## interface of In0.1875Ga0.8125As0.6875Sb0.3125 with Al0.5Ga0.5As0.4375Sb0.5625, (001) orientation, at the in-plane lattice constant of InP
HSE06 + SOC results
electron barrier from the first layer into the second: 0.763 eV
hole barrier from the first layer into the second: 0.0552 eV
calculated first layer's gap: 0.569 eV
calculated second layer's gap: 1.39 eV

## hexagonal Be(0001) on a cubic CaS(100) substrate
r2SCAN+rVV10 results
shortest distance across: 2.14 Å
interface dipole: 1.54 eV

## Er on Cd2SeTe(001)
r2SCAN with HSE06 band edges results
remark: this method failed a lab check: a barrier's change between two contacts on one III–V crystal; this method failed a lab check: a barrier's change between two nitrides or other such compounds on Si or Ge; 4f levels left out
electron barrier: -0.215 eV
hole barrier: 1.31 eV

## cubic Fe6Be2H (Fm-3m, No. 225)
r²SCAN results
volume: 10 Å³ per atom

## cubic BaO(100) on a tetragonal Ga2AsP(001) [zincblende (100)] substrate
r2SCAN+rVV10 results
work of separation: 1.22 J/m²
shortest distance across: 1.90 Å
interface dipole: -3.04 eV

## cubic BaSnO3(100) contacted by cubic TiC(100)
r2SCAN+rVV10 with HSE06 band edges results
remark: this method failed a lab check: a barrier's change between two metals on one substrate
electron barrier: -0.395 eV
hole barrier: 2.98 eV

## cubic BeS(110) on a SiO2(101) [I-42d] substrate, coincidence cell 3
r2SCAN+rVV10 results
shortest distance across: 1.47 Å

## cubic NaCl(110) on a cubic ThO2(110) substrate
r2SCAN+rVV10 results
work of separation: 1.04 J/m²
shortest distance across: 2.36 Å
interface dipole: 2.02 eV

## Fm-3m CaF2(111) on Ibam SiS2(100), fit 4
r2SCAN+rVV10 with HSE06 band edges results
valence offset (film less substrate): -3.13 eV
conduction offset (film less substrate): 2.48 eV

## cubic Li2Te(111) contacted by TaN(10-11) [P-62m]
r2SCAN+rVV10 with HSE06 band edges results
remark: this method failed a lab check: a barrier's change between two metals on one substrate
electron barrier: 1.09 eV
hole barrier: 1.83 eV

## single-layer MoSe2/TiN(110) interface
r2SCAN+rVV10 with HSE06 band edges results
remark: this method failed a lab check: a barrier's change between two contacts, against spectra
electron barrier: 0.441 eV
hole barrier: 1.36 eV

## rhombohedral Al2O3(0001) on a trigonal CaZn2P2(0001) substrate
r2SCAN+rVV10 results
work of separation: 1.21 J/m²
shortest distance across: 2.03 Å
interface dipole: -0.745 eV

## F-43m ZnS(110) on P21/c La2Si2O7(011)
r2SCAN+rVV10 with HSE06 band edges results
valence offset (film less substrate): 1.20 eV
conduction offset (film less substrate): -2.35 eV

## tetragonal Zn4SiP4 (P-4m2, No. 115)
r²SCAN results
energy of formation: -0.3 eV per atom

## tetragonal Ca2CdZnZr2Ti2O12 (P4_2, No. 77)
MS2 results
density: 5.21 g/cm³

## cubic ZnSe(110) on an orthorhombic Sr2Ta2O7(010) substrate
r2SCAN+rVV10 results
work of separation: 0.766 J/m²
shortest distance across: 2.09 Å
interface dipole: 1.28 eV